Calculated properties

Compound & Symmetry & Case & Theory & Remark & Result \\
\hline
Pb₂TaRuO₆ (112̄0) & No. 148 & 5.6 Å thick film & DFT-r2SCAN & - & surface energy σ 0.8 J m-2 \\
Ti₆Pt₇Al₁₆ & No. 225 & point defect Co_Pt (site 1 of 2), 1-in-7 replacement & DFT-r2SCAN & - & mean density of states in a window of roughly ±0.4 eV centred on E_F 0.320 states/eV per atom \\
ilmenite NiTiO₃ & No. 148 & point defect Ag_Ni, 1-in-8 replacement & r2SCAN+rVV10 & not the ground state; doubtful: it includes the strain energy of another functional's geometry & substitution energy 3.3 eV \\
Au₂ZnGa₂ (0001) & No. 164 & 10.5 Å thick film & DFT-r2SCAN & - & mean nearest-neighbor separation 2.642 Å; vertical distance between the film's topmost and bottommost nuclei 9.052 Å; minimum distance between any two atoms 2.605 Å \\
Co₂PtNi & No. 123 & point defect Oᵢ⁰, 32-atom cell, μ_i = μ_i(pure element) & r2SCAN+rVV10 & - & defect formation energy -1.0 eV \\
Sr₂Pd₂Ga (1 0 0) & No. 43 & 10.1 Å thick film & SG4 & - & E_vac − E_F 2.8 eV \\
ordered AlP₀.₂Sb₀.₈ (112̄0) & No. 160 & 4.3 Å thick film & N12 & doubtful: it includes the strain energy of another functional's geometry & surface energy σ 0.4 J m-2 \\
ScCoH₃ (1 0 0) & No. 63 & 3.4 Å thick film & DFT-PBEsol & - & surface energy σ 1.6 J m-2 \\
Cu₂CdSiSe₄ & No. 39 & - & DFT-r2SCAN & - & density ρ 5.309 g/cm³; mean nearest-neighbor separation 2.363 Å; lattice parameter a 7.964 Å; lattice parameter b 8.068 Å; lattice parameter c 11.36 Å; Se–neighbour distance averaged over the 4 closest atoms 2.463 Å \\
HfCoNiGa (1 1 0) & No. 216 & 4.2 Å thick film & DFT-HSE06 & doubtful & mean density of states in a window of roughly ±0.2 eV centred on E_F 0.556 states/eV per atom \\
Ti₂Rh (1 1 0) & No. 139 & 8.6 Å thick film & DFT-HSE06 & - & mean density of states in a window of roughly ±0.2 eV centred on E_F 0.818 states/eV per atom \\
ScTiN (1 0 0) & No. 62 & 5.3 Å thick film & MS-PBEl & doubtful: the cells may differ in a second way, such as a distortion that only some of them made, so their differences needn't come from the stated change & mean density of states in a window of roughly ±0.2 eV centred on E_F 0.841 states/eV per atom \\